DFT results

CsK2Cl3 (P-3m1, No. 164) was studied in PBEsol+SOC, where its calculated minimum vertical band gap equals 4.752 eV.
A two-dimensional crystal of WS2 (+0.5% in-plane biaxial strain) was studied in r2SCAN, where its IP equals 5.8 eV.
Within LDA, MnIr4Al5 (P4/mmm, No. 123) (with the lattice vectors of MnCo4Al5) is found to have a total magnetic moment per atom of 0.1 μB/atom.
Cd3SSe2 (P3m1) (+1.2% uniaxial strain along [0001]) was studied in Stillinger-Weber (force field), where its energy difference ΔE with respect to the unstrained lattice equals 1.134 meV/atom and its stress along the uniaxial loading direction (positive for tension) equals 1.134 GPa.
Within PBE+U, Ba2GdMoO6 (P-1, No. 2) is found to have an enthalpy of formation of -3.1 eV atom⁻¹.
Within MACE-MPA-0 (machine-learned potential), Sr2GeO4 (I4/mmm) is found to have an enthalpy of formation of -2.6 eV atom⁻¹.
Ta (Im-3m, No. 229) (-0.5% biaxial strain parallel to (111)) was studied in LAK, where its D(E) averaged from about 0.2 eV below to about 0.2 eV above EF equals 1.270 states/eV per atom, its mean Fermi velocity ⟨vF⟩ equals 5.812 10⁵ m/s, its energy difference ΔE with respect to the unstrained lattice equals 1.043 meV/atom and its average in-plane normal stress (+ tensile, − compressive) equals -1.719 GPa.
Within r2SCAN, SrCaS2O8 (R-3, No. 148) (under uniaxial strain of -0.8% in the [0001] direction) is found to have an orientationally averaged effective hole mass (harmonic average) of 2.906 m_e, an energy difference ΔE with respect to the unstrained lattice of 0.211 meV/atom and a stress along the uniaxial loading direction (positive for tension) of -0.403 GPa.
Ga5P3As2 (C2, No. 5) was studied in LDA, where its calculated minimum vertical band gap equals 1.225 eV. In the lab, GaP0.6As0.4 (alloy, F-43m) shows a smallest direct gap of 2.16 eV (polycrystal, 1e+17 carriers per cm³, 300 K, electroreflectance).
Within rVV10, CrAsS4 (C2/m, No. 12) (starting from the C2 structure) is found to have a cell volume per atom of 21 Å3/atom.
FeNi7B4 (Cmm2) was studied in OFR2, where its calculated E_gap equals 0.0 eV.
La6AgAuO12 (C2/m, No. 12) (-4.5% biaxial strain in (001), no Poisson relaxation) was studied in r2SCAN, where its energy difference ΔE with respect to the unstrained lattice equals 76.62 meV/atom and its average in-plane normal stress (+ tensile, − compressive) equals -19.20 GPa.